compound  symmetry  system  expt.  functional  result
ZrTi2VSi4  Pmmm  at 10 GPa  -  DFT (PBEsol)  cell length a 3.519 Å; length of lattice vector b 4.165 Å; lattice constant c 7.508 Å; calculated density 5.285 g/cm^3; mean nearest-neighbour (NN) spacing 2.538 Å; shortest center-to-vertex distance in the Ti coordination polyhedron 2.495 Å
CoFe2Pd  P4/mmm, tetragonal  -0.5% biaxial strain in the (001) plane  -  DFT (PBEsol)  cell length a 2.688 Å; lattice constant c 6.732 Å; calculated density 9.457 g/cm^3; mean nearest-neighbour (NN) spacing 2.486 Å; shortest center-to-vertex distance in the Co coordination polyhedron 2.430 Å; distance from cobalt to the furthest atom in its first coordination sphere 2.688 Å
ordered Mo0.5W0.5B4  C2/m, monoclinic  -  -  DFT (PBEsol)  cell length a 7.599 Å; length of lattice vector b 2.949 Å; lattice constant c 7.598 Å; calculated density 7.226 g/cm^3; mean nearest-neighbour (NN) spacing 1.865 Å; conventional unit-cell parameter β 98.69 deg
FH7Mg4  Amm2, orthorhombic  -  -  DFT (PBEsol)  cell length a 6.028 Å; length of lattice vector b 6.331 Å; lattice constant c 6.395 Å; calculated density 1.677 g/cm^3; mean nearest-neighbour (NN) spacing 1.932 Å; shortest center-to-vertex distance in the H coordination polyhedron 1.909 Å
GaO4SrY  I4mm, tetragonal  at 8 GPa  -  DFT (PBE)  cell length a 3.766 Å; lattice constant c 12.11 Å; calculated density 6.002 g/cm^3; mean nearest-neighbour (NN) spacing 2.049 Å; shortest center-to-vertex distance in the O coordination polyhedron 1.892 Å; distance from oxygen to the furthest atom in its first coordination sphere 2.296 Å
ordered MnS0.5Se0.5  P-6m2, hexagonal  at 15 GPa  -  DFT (PBEsol)  cell length a 3.199 Å; lattice constant c 5.695 Å; calculated density 7.269 g/cm^3; mean nearest-neighbour (NN) spacing 2.293 Å; shortest center-to-vertex distance in the Mn coordination polyhedron 2.251 Å; distance from manganese to the furthest atom in its first coordination sphere 2.575 Å
beta-MnNi  -  -1.5% uniaxial strain along [111]  unstrained MnNi (β, cubic, Pm-3m): a = 2.97 Å (powder, precipitate isolated from aged Fe-Ni-Mn martensite, X-ray diffraction)  DFT (PBEsol)  cell length a 2.867 Å; calculated density 8.013 g/cm^3; mean nearest-neighbour (NN) spacing 2.452 Å; shortest center-to-vertex distance in the Ni coordination polyhedron 2.452 Å; distance from nickel to the furthest atom in its first coordination sphere 2.493 Å; mean transverse normal strain 0.332 %
SrCoMn2O6  C2/m  -  -  PBE+U  cell length a 20.46 Å; length of lattice vector b 3.907 Å; lattice constant c 5.594 Å; conventional unit-cell parameter β 96.90 deg
O6PbSnSrTi  Pmm2, orthorhombic  -3% biaxial strain in the (001) plane  -  DFT-LDA  cell length a 5.390 Å; length of lattice vector b 5.399 Å; lattice constant c 4.226 Å; calculated density 7.525 g/cm^3; mean nearest-neighbour (NN) spacing 2.017 Å; shortest center-to-vertex distance in the Sr coordination polyhedron 2.570 Å
TaNbVC2  R3m  +0.75% uniaxial strain along [0001]  -  r2SCAN meta-GGA  cell length a 3.087 Å; lattice constant c 21.82 Å; calculated density 9.647 g/cm^3; mean nearest-neighbour (NN) spacing 2.145 Å; shortest center-to-vertex distance in the Ta coordination polyhedron 2.145 Å; distance from tantalum to the furthest atom in its first coordination sphere 2.145 Å
N2VZr  P-6m2, hexagonal  at 7.5 GPa  -  DFT (PBEsol)  cell length a 2.926 Å; lattice constant c 5.284 Å; calculated density 7.214 g/cm^3; mean nearest-neighbour (NN) spacing 2.110 Å; avg. NN distance at the V site (6 neighbors) 2.073 Å
CdInO4Sc  R3m, rhombohedral  -1% biaxial strain in the (11-20) plane  -  DFT (PBEsol)  cell length a 3.477 Å; lattice constant c 27.06 Å; calculated density 5.846 g/cm^3; mean nearest-neighbour (NN) spacing 2.102 Å; shortest center-to-vertex distance in the O coordination polyhedron 2.039 Å; distance from oxygen to the furthest atom in its first coordination sphere 2.274 Å
CuMgO6Zn4  P3m1, trigonal  -3% biaxial strain in the (0001) plane  -  DFT (PBE)  cell length a 3.181 Å; lattice constant c 16.26 Å; calculated density 5.190 g/cm^3; mean nearest-neighbour (NN) spacing 1.970 Å; shortest center-to-vertex distance in the O coordination polyhedron 1.949 Å; distance from oxygen to the furthest atom in its first coordination sphere 2.014 Å
CuNi2O8P2  P21/c, monoclinic  -  -  PBE+U  cell length a 4.735 Å; length of lattice vector b 9.583 Å; lattice constant c 7.992 Å; conventional unit-cell parameter β 125.8 deg
AlGa2N3  Cc, monoclinic  -  -  DFT (PBE)  cell length a 5.510 Å; length of lattice vector b 9.543 Å; lattice constant c 5.510 Å; calculated density 5.068 g/cm^3; mean nearest-neighbour (NN) spacing 1.924 Å; conventional unit-cell parameter β 109.5 deg
Se5Ta2Te3W2  P3m1, trigonal  +1.5% biaxial strain in the (0001) plane  -  rev-vdW-DF2  cell length a 3.513 Å; lattice constant c 26.52 Å; calculated density 8.831 g/cm^3; mean nearest-neighbour (NN) spacing 2.638 Å; shortest center-to-vertex distance in the Se coordination polyhedron 2.579 Å; distance from selenium to the furthest atom in its first coordination sphere 2.621 Å
Ag3Ga3Sn2  Pmm2  at 0.5 GPa  -  DFT (PBE)  cell length a 4.626 Å; length of lattice vector b 5.844 Å; lattice constant c 6.138 Å; calculated density 7.708 g/cm^3; mean nearest-neighbour (NN) spacing 2.888 Å; shortest center-to-vertex distance in the Sn coordination polyhedron 2.981 Å
In3N8Sc2Y3  Pm, monoclinic  -  -  DFT (PBE)  cell length a 6.390 Å; length of lattice vector b 3.685 Å; lattice constant c 11.16 Å; calculated density 5.136 g/cm^3; mean nearest-neighbour (NN) spacing 2.173 Å; conventional unit-cell parameter β 90.11 deg
HfWTi2O8  Imm2  -0.8% uniaxial strain along [010]  -  r2SCAN meta-GGA  cell length a 6.585 Å; length of lattice vector b 6.623 Å; lattice constant c 6.147 Å; calculated density 7.261 g/cm^3; mean nearest-neighbour (NN) spacing 1.977 Å; shortest center-to-vertex distance in the Ti coordination polyhedron 1.967 Å
MoS2Se2W  P-6m2, hexagonal  -1% uniaxial strain along [1-100]  -  PBE+D3(BJ)  cell length a 3.190 Å; lattice constant c 12.42 Å; calculated density 7.569 g/cm^3; mean nearest-neighbour (NN) spacing 2.461 Å; shortest center-to-vertex distance in the Mo coordination polyhedron 2.406 Å; distance from molybdenum to the furthest atom in its first coordination sphere 2.414 Å
Zr3PtS8  R-3m  -2% biaxial strain in the (11-20) plane  -  DFT (PBE)  cell length a 7.320 Å; lattice constant c 16.88 Å; calculated density 4.542 g/cm^3; mean nearest-neighbour (NN) spacing 2.491 Å; shortest center-to-vertex distance in the Zr coordination polyhedron 2.549 Å; distance from zirconium to the furthest atom in its first coordination sphere 2.583 Å
Co3Fe5  Im-3m, cubic  -1.5% biaxial strain in the (111) plane  -  DFT (PBEsol)  cell length a 5.567 Å; calculated density 8.782 g/cm^3; mean nearest-neighbour (NN) spacing 2.397 Å; shortest center-to-vertex distance in the Fe coordination polyhedron 2.397 Å; distance from iron to the furthest atom in its first coordination sphere 2.451 Å; (111) out-of-plane strain 0.993 %
TiSn3O6  P4/mmm  -  -  DFT (PBEsol)  cell length a 3.993 Å; lattice constant c 7.930 Å; calculated density 6.567 g/cm^3; mean nearest-neighbour (NN) spacing 2.120 Å
C3Si2  Imma, orthorhombic  at 3 GPa  -  DFT (PBEsol)  cell length a 2.570 Å; length of lattice vector b 2.926 Å; lattice constant c 24.34 Å; calculated density 3.345 g/cm^3; mean nearest-neighbour (NN) spacing 1.679 Å; shortest center-to-vertex distance in the C coordination polyhedron 1.529 Å